Ba3NiO4 (R-3) / r2SCAN+U / mean Bader basin volume (Ba) 23.7 Å³ / mean Bader basin volume (Ni) 14.6 Å³ / mean Bader basin volume (O) 15.7 Å³
half-Heusler PtDySb, N replacing Sb (N_Sb) / HSE06 hybrid DFT (remark: 4f levels left out) / transition level above valence band (0/-1) 0.15 eV / transition level below conduction band (0/-1) 0.62 eV
TaPd5Au2 (I4/mmm), 197Au Mössbauer spectrum / r2SCAN meta-GGA / quadrupole splitting (Au) 0.19 mm/s / field gradient Vzz (Au) 1.75 ×10²¹ V/m² / field gradient's asymmetry (Au) 0.00
Cr4GeAsN2 (P-6m2, no. 187) / r2SCAN with spin–orbit coupling / orbital moments (spins along c, As) 0.002 μB / orbital moments (spins along a, As) 0.001 μB
OsRb2O2F4 (C2/m, no. 12) / r2SCAN meta-GGA / quadrupole coupling size (Os) 1030 MHz / highest NQR line (Os) 515 MHz
Al3Mn (Pnma, no. 62) / r2SCAN meta-GGA / nearest neighbours (Mn–Al) 2.62 Å
Pd3Pt2Ga2 (C2/m) / r2SCAN meta-GGA / field gradient Vzz (Pt) 11.3 ×10²¹ V/m² / field gradient's asymmetry (Pt) 0.14
Pt2Rh4Mg2B (I4/mmm, no. 139) / r2SCAN meta-GGA / field gradient Vzz (Pt) -14.4 ×10²¹ V/m² / field gradient's asymmetry (Pt) 0.00
Ru4CrV3 (Pmmm, no. 47) / r2SCAN with spin–orbit coupling / orbital moments (spins along b, Cr) -0.003 μB / orbital moments (spins along a, Cr) 0.007 μB
skippenite (Bi2TeSe2) (R-3m), holes / HSE06 with spin–orbit coupling / Seebeck coefficient at 600 K (doping 1e+18 per cm³) -49 μV/K
Tl2Rb2Te2Se (C2/m, no. 12) / r2SCAN+rVV10 / field gradient's asymmetry (Te) 0.12
Co2FeCr (P4/mmm, no. 123) / r2SCAN with spin–orbit coupling / orbital moments (spins along c, Fe) 0.046 μB / orbital moments (spins along a, Fe) 0.051 μB
ZrAu2Zn (Pmmn) / r2SCAN meta-GGA / quadrupole coupling size (Au) 30.8 MHz / highest NQR line (Au) 15.6 MHz
In2AuY (P4/mmm, no. 123), 197Au Mössbauer effect / r2SCAN meta-GGA / quadrupole splitting (Au) 0.33 mm/s / field gradient Vzz (Au) 3.10 ×10²¹ V/m² / field gradient's asymmetry (Au) 0.00
AuVSe2 (P63/mmc) / r2SCAN meta-GGA / field gradient Vzz (Au) -37.4 ×10²¹ V/m² / field gradient's asymmetry (Au) 0.03 / quadrupole coupling size (Au) 494 MHz / highest NQR line (Au) 247 MHz
PdLiCl4 (P2_1/c, no. 14) / r2SCAN+rVV10 shifted to the HSE06 gap / direct absorption at 589 nm 12 per μm
BiAu2Rb4P (Amm2, no. 38) / r2SCAN+rVV10 / field gradient Vzz (Au) -51.1 ×10²¹ V/m² / field gradient's asymmetry (Au) 0.05 / quadrupole coupling size (Au) 675 MHz / highest NQR line (Au) 338 MHz
V3CoO8 (P1, no. 1) / r2SCAN+U / magnetisation 0.084 T
beta-BFO / r2SCAN with spin–orbit coupling / magnetic anisotropy constant 0.31 MJ/m³ / magnetic anisotropy energy 0.11 meV per magnetic atom
RbNi2F6 (Fd-3m) / r2SCAN+U / field gradient Vzz (Rb) 0.00 ×10²¹ V/m² / field gradient Vzz (Ni) -0.42 ×10²¹ V/m² / field gradient's asymmetry (Ni) 0.00 / quadrupole coupling size (Ni) 1.63 MHz / highest NQR line (Ni) 0.817 MHz
Pt6IrCo (I4/mmm, no. 139) / r2SCAN with spin–orbit coupling / magnetic anisotropy constant 0.032 MJ/m³ / magnetic anisotropy energy 0.023 meV per magnetic atom
SnAs4Te7 (P-3m1), holes / HSE06 with spin–orbit coupling / highest power factor over relaxation time (300 K) 19 ×10¹⁰ W/(m K² s) / highest power factor over relaxation time (600 K) 25 ×10¹⁰ W/(m K² s)
RhCoBaO6 (P1, no. 1) / r2SCAN+U / rms displacement along one axis at 0 K (Ba) 0.040 Å / rms displacement along one axis at 0 K (Co) 0.037 Å / rms displacement along one axis at 0 K (Rh) 0.033 Å / rms displacement along one axis at 0 K (O) 0.059 Å
Ir5Sc3B2 (P4/mbm, no. 127) / r2SCAN meta-GGA / field gradient's asymmetry (B) 0.24 / highest NQR line (B) 0.123 MHz